DFT results

PBE0-D3(BJ)/SMD//B3LYP-D4 with no outer waters gives the reaction [Sn(C2O4)(H2O)2] + C2O4²⁻ ⇌ [Sn(C2O4)2]²⁻ + 2 H2O in aqueous solution (ligand, in any protonation state: oxalate) (remark: the same calculation in ωB97M-V/SMD missed its lab check; the method's mean absolute error on like measurements is 10.0 log units) a log10 of the binding constant at 25 °C of 12.2.

ωB97M-V/C-PCM//B3LYP-D4 with no outer waters gives the reaction [Ge(H2O)4]²⁺ + F⁻ ⇌ [GeF(H2O)2]⁺ + 2 H2O in aqueous solution (remark: the same calculation in ωB97M-V/SMD missed its lab check) a log10 of the binding constant at 25 °C of 31.5.

r2SCAN-D4/SMD//B3LYP-D4 with no outer waters gives the reaction [VO(H2O)5]²⁺ + C3H2O4²⁻ ⇌ [VO(C3H2O4)(H2O)3] + 2 H2O in aqueous solution (ligand, in any protonation state: malonate) (remark: the same calculation in ωB97M-V/SMD missed its lab check; the method's mean absolute error on like measurements is 10.1 log units) a log10 of the binding constant at 25 °C of 24.1.

ωB97M-V/C-PCM//B3LYP-D4 with no outer waters gives the reaction of [Au(H2O)2]⁺ with Br⁻ in water to give dissolved [AuBr(H2O)] and H2O (remark: the same calculation in ωB97M-V/SMD missed its lab check) a log10 of the binding constant at 25 °C of 17.3.

ωB97M-V/SMD//B3LYP-D4 with no outer waters gives the aqueous equilibrium [Cu(C2H3O2)2]⁻ + C2H3O2⁻ ⇌ [Cu(C2H3O2)3]²⁻ (ligand, in any protonation state: acetate) (remark: this method missed its lab check; the method's mean absolute error on like measurements is 9.3 log units) a log10 of the binding constant at 25 °C of -5.0 and a standard Gibbs energy of reaction at 25 °C of 28.6 kJ/mol.

LC-ωPBE-D3(BJ)/SMD//B3LYP-D4 with no outer waters gives [Mn(H2O)6]³⁺ + NO3⁻ ⇌ [Mn(HNO3)(OH)(H2O)4]²⁺ + H2O in water (ligand, in any protonation state: nitrate) (remark: the same calculation in ωB97M-V/SMD missed its lab check; the method's mean absolute error on like measurements is 10.4 log units) a log10 of the binding constant at 25 °C of 4.4.